We ran DFT-LDA on HfV$_3$N$_4$ (Cmmm) and found that its density of states within about 0.2 eV of the Fermi level is 0.769 states/eV per atom and its largest spin moment on one atom is 0.000 μB.
When Fe$_2$CoPd (P4/mmm) (on the lattice of Fe2CoNi) is calculated with DFT-LDA, the density of states within about 0.2 eV of the Fermi level is 1.252 states/eV per atom, the mean Fermi velocity is 2.394 10⁵ m/s, the spin polarisation near the Fermi level is -55.82 % and the largest spin moment on one atom is 2.531 μB.